CdSnS2 (10-10) [P6_3mc, hexagonal], slab thickness = 14.1 Å / HSE (remark: doubtful: the cells may differ in a second way, such as a distortion that only some of them made, so their differences needn't come from the stated change) / surface formation energy 0.08 J m-2